Calculated properties

tetragonal Cs2SeI4 (space group I4/mmm, tetragonal) by r2SCAN+D4 → mean atomic volume 51 Å3/atom
rhombohedral SnIn2BaO6 (space group R3, rhombohedral) by DFT (LDA) → mean atomic volume 14 Å3/atom
Co2NiSi3P6 (space group C2), +2.4% biaxial strain in the (010) plane by DFT-r2SCAN → density of states within about 0.4 eV of the Fermi energy 0.474 states/eV per atom, strain energy E_s 8.776 meV/atom, ⟨σ_∥⟩ (tension positive) 3.607 GPa
In2Al2NSb3 (space group P3m1) by DFT-PBEsol → frequency of the lowest Γ-point optical mode (negative values denote imaginary frequencies) 26.52 cm-1
monoclinic Bi2S2ICl (space group Pm, monoclinic) by HSE06+D3(BJ) → largest normal-mode wavenumber at the simulation cell's Brillouin-zone center 265.1 cm-1, alloy formation enthalpy from the P3m1 parent compounds BiSCl and BiSI 9.138 meV/atom
rhombohedral AgCs2Br (space group R3m, rhombohedral) by MACE-MPA-0 (machine-learned potential) (remark: without LO-TO splitting) → highest optical phonon frequency at Γ 64 cm-1
cubic AlMg (space group Pm-3m, cubic) by GW (G₀W₀@PBEsol) → theoretical band gap E_g 0.0 eV; vs lab value: AlMg (phase not stated): band gap 0 eV (metallic, no gap)
triclinic InPS2Se2 (space group P1, triclinic) by DFT-r2SCAN (remark: without LO-TO splitting) → highest optical phonon frequency at Γ 528 cm-1
La2AlSi (space group Amm2) by MS0 → mean atomic volume 27 Å3/atom
tetragonal Ta2Ge (space group I4/mcm, tetragonal), lattice fixed to that of Hf2Ge by DFT (LDA) → density of states within about 0.2 eV of the Fermi energy 0.691 states/eV per atom
tetragonal CdLaHg4 (space group P4/mmm, tetragonal), lattice fixed to that of Mg4LaCd by DFT-r2SCAN → frequency of the lowest Γ-point optical mode (negative values denote imaginary frequencies) 27.80 cm-1
rhombohedral Hf2MgC (space group R-3m, rhombohedral) by PET-OMAD-S (machine-learned potential) → C44 41.53 GPa, polycrystalline Poisson's ratio ν (Hill average) 0.234, longitudinal sound velocity v_l (polycrystalline) 4.276 km s⁻¹, aggregate shear-wave velocity V_S 2.519 km s⁻¹, elastic Debye temperature θ_D 319.0 K